Simulation summary

According to r2SCAN+rVV10, Pmn21-HfO2 (polar orthorhombic) as a freestanding (011) slab 5 cation layers thick (indexed on a 3.4 × 5.1 × 3.8 Å cell, with 1 HF taken up on each face per 43 Å² cell, faces named by its polarization as cut) (remark: not checked against measurements; the film left that phase as it relaxed, and what it became depends on the search) has a mean bond length of F bound to 1 cation (at the polarization's negative face) of 1.93 Å, a mean Bader charge of F bound to 1 cation (at the polarization's negative face) of -0.71 e, a ⟨M–O⟩ bond length of 3-coordinated O at the negative polar (P⁻) termination of 2.12 Å, a Bader charge averaged over O atoms bound to 3 cations on the face with negative polarization charge of -1.32 e, a ⟨M–O⟩ bond length of 4-coordinated O at the negative polar (P⁻) termination of 2.18 Å and a Bader charge averaged over O atoms bound to 4 cations on the face with negative polarization charge of -1.35 e.